First-principles data

According to r²SCAN+rVV10, the reaction O-Zr(MeCp)2(OMe)* + O3 → O-Zr(MeCp)(OMe)(MeCpO3)* (oxidant's insertion; following O-H* + Zr(MeCp)2Me(OMe) → O-Zr(MeCp)2(OMe)* + CH4; the grafted Zr is bonded to one O of the surface) on low-cristobalite SiO<sub>2</sub>(101) with 4.9 single silanol groups per square nanometre (1.63 nm² supercell) has a ZPE contribution to the surface reaction barrier E<sub>a</sub>, referenced to the adsorbed reactant of 0.00 eV, a zero-point correction to E<sub>TS</sub>, with the separated reactants as the zero of energy of 0.05 eV, a ZPE(adsorbed state before reaction) − ZPE(separated reactants) of 0.08 eV and a change in the product's energy relative to the separated reactants on including ZPE of 0.12 eV.